When TaMoN (tantalum molybdenum nitride) [P4/nmm] is calculated with DFT-PBEsol (remark: not checked against measurements; the lattice has imaginary phonons at 295 K in one or more functionals), the product ρλ of resistivity and mean free path (constant mean free path, along a) is 9.01 ×10⁻¹⁶ Ω m², the product ρλ of resistivity and mean free path (constant mean free path, along c) is 64.3 ×10⁻¹⁶ Ω m² and the product ρλ of resistivity and mean free path (constant mean free path, averaged over directions) is 12.6 ×10⁻¹⁶ Ω m². When L12 Al3Sc [Pm-3m] is calculated with DFT-HSE06 (remark: not checked against measurements), the product ρλ of resistivity and mean free path (constant mean free path) is 13.3 ×10⁻¹⁶ Ω m². We ran DFT-PBEsol on PtSbS [P213] (r2SCAN structure) and found that its product ρλ of resistivity and mean free path (constant mean free path) is 24.6 ×10⁻¹⁶ Ω m². We ran DFT-HSE06 on Mo₅Ge₃ (molybdenum germanide) [I4/mcm] (relaxed using the r2SCAN functional) and found that its product ρλ of resistivity and mean free path (constant mean free path, along a) is 19.5 ×10⁻¹⁶ Ω m², its product ρλ of resistivity and mean free path (constant mean free path, along c) is 15.5 ×10⁻¹⁶ Ω m² and its product ρλ of resistivity and mean free path (constant mean free path, from the conductivity's mean over directions) is 17.9 ×10⁻¹⁶ Ω m².